First-principles data

InGaN<sub>2</sub>(11-20) [R3m], 5.1 Å thick by r2SCAN => ionization energy 5.31 eV